{"formula": "GaP (gallium phosphide)", "case": "Te(P)–V(Ga) pair, in its lowest form at each charge", "xc": "HSE06", "remark": "it may have changed its form; not checked against measurements", "transition level above the valence band top at -2% biaxial strain in the (001) plane in the most favourable orientation (-1/-2) [eV]": 0.786}
{"formula": "Si (silicon)", "case": "Au(Si)–F(i) pair, in its lowest form at each charge", "xc": "HSE06", "remark": "the spin is unsure; it may have changed its form", "transition level above the valence band top at -2% biaxial strain in the (001) plane in the most favourable orientation (+1/0) [eV]": 0.362, "transition level above the valence band top at +2% biaxial strain in the (001) plane in the most favourable orientation (+1/0) [eV]": 0.243}